When ordered MgSe0.125Te0.875 in Pmm2, orthorhombic is calculated with PBEsol, the min. optical phonon freq. at Γ (imag. as negative) is 35.84 1/cm, the average ε_∞ is 5.542 and the polarization-averaged long-wavelength refractive index is 2.354.

We ran HSE06 on Co2WGe2 in I4/mmm, tetragonal and found that its min. optical phonon freq. at Γ (imag. as negative) is 24.94 1/cm.

We ran rigid-ion Morse (force field) on Ba2Ti2SnO8 in C2/m, monoclinic and found that its min. optical phonon freq. at Γ (imag. as negative) is -84.45 1/cm.

When Fe3CoPdNi in P3m1, trigonal is calculated with PET-OMat-S (machine-learned potential), the min. optical phonon freq. at Γ (imag. as negative) is 117.1 1/cm.